Simulation summary

monoclinic hafnium dioxide (P21/c), lithium substituting for hafnium (Li_Hf), charge -2, spin 1/2, about C1 symmetry, nucleus: Hf with 7 O at 2.04 to 2.26 Å, 4.76 Å from the atom with the most spin
functional: HSE
remark: this charge is never the stable one; the isotropic part lacks core polarization
principal ¹⁷⁷Hf hyperfine value (smallest in size): 0.34 MHz
principal ¹⁷⁷Hf hyperfine value (middle in size): 0.38 MHz
principal ¹⁷⁷Hf hyperfine value (largest in size): 1.94 MHz